Al22CuFe11 [P4/mmm, #123] by DFT (r2SCAN) → compression modulus 127 GPa
CaFe3La2Ru3Si6 [I-4m2, #119] by DFT (r2SCAN) → theoretical density 6.21 g/cm3, energy relative to the most stable decomposition products 52 meV/atom, cohesive energy (E_coh) 5.36 eV atom⁻¹, DOS at EF 0.44 per eV per atom
Cu2Ni3S4 [P321, #150] by r2SCAN+rVV10 → theoretical density 5.66 g/cm3, energy relative to the most stable decomposition products 39 meV/atom, DOS at EF 0.12 per eV per atom
Li5N2Ni (10-10) [P6/mmm, #191] by DFT (r2SCAN) → surface energy σ 0.5 J/m²
Ga2O3SSr [R-3, #148] by r2SCANh → calculated smallest direct band-gap energy Eg,dir 4.56 eV, calculated band gap with SOC 4.26 eV, theoretical density 4.50 g/cm3, energy relative to the most stable decomposition products 3 meV/atom
Sc4Si3 [C2/c, #15] by DFT (r2SCAN) → atomic volume 19 Å³ per atom
AsBa3Bi [Pnma, #62] by r2SCAN with spin-orbit coupling → E_inv (r2SCAN, negative for inverted bands) 0.87 eV
Al2B5 [Cmmm, #65] by DFT (r2SCAN) → net magnetic moment μ 0.0 μB/atom